First-principles data

Calculations on interstitial O in amorphous In-Ga-Zn-O with an In:Ga:Zn atomic ratio of 3:2:1 (charge state -1, O–Zn bond length 1.98 Å, O–In bond lengths 2.09 and 2.20 Å) with r2SCAN meta-GGA (remark: a learned potential made the glass) yield a Bader charge of that O of -1.29 e.